Calculated properties

compound & case & theory & remark & initial-state Bader charge of Si (no core hole) [e] & final-state Bader charge of Si, including the core-hole charge [e] & adsorbate's uptake of Bader electrons in response to core ionisation (overstates the charge transfer) \\
\hline
structurally distorted (100)-oriented cubic TaN with a bare surface & Si atom (in H2ISi; bonded to 2 H and I, and to Ta of the surface) of reacted SiH2I2 (split into H2ISi (on Ta) and I (on Ta)), coverage 0.65 × 10¹⁴ cm⁻² & r2SCAN on r2SCAN+rVV10 geometries & the thin slab distorts; the surface is metastable, as it has a lower form; other products may be lower & 1.38 & 0.61 & 0.87 \\